Calculated properties

With RPBE on rescaled r²SCAN geometries, we obtain for brittle cleavage along a (111) sheet of Cu solutes occupying Pt lattice sites in Pt (#225) (Cu areal density 3.72 nm⁻², i.e. 1 per 4 in-plane primitive cells, uncharged cell, interlayer spacing 2.27 Å at the cut) (remark: the same calculation in r2SCAN missed its lab check) a change in the relaxed work of separation per Cu atom (its segregation energy from the crystal to the new surface, negative if it embrittles) of 0.34 eV and a relative change in the relaxed work of separation (from the pure crystal's) of 7.7 %.
Calculations on brittle cleavage along a (111) sheet of Cu solutes occupying Al lattice sites in Al (#225) (Cu areal density 3.63 nm⁻², i.e. 1 per 4 in-plane primitive cells, uncharged cell, interlayer spacing 2.30 Å at the cut) with r²SCAN (remark: this method missed its lab check) yield a change in the relaxed work of separation per Cu atom (its segregation energy from the crystal to the new surface, negative if it embrittles) of 0.06 eV and a relative change in the relaxed work of separation (from the pure crystal's) of 1.9 %.
With r²SCAN, we obtain for brittle cleavage on a (111) plane containing an interstitial copper layer in Si (#227) (Cu areal density 1.95 nm⁻², i.e. 1 per 4 in-plane primitive cells, uncharged cell, interlayer spacing 2.36 Å at the cut) (remark: not checked against measurements; may depend on the slab's thickness; less certain, as the guest may lift the face's reconstruction) a change in the relaxed work of separation per Cu atom (its segregation energy from the crystal to the new surface, negative if it embrittles) of -1.02 eV, a relative change in the relaxed work of separation (from the pure crystal's) of -10.6 % and a relaxed work of separation (both faces together) of 2.71 J/m².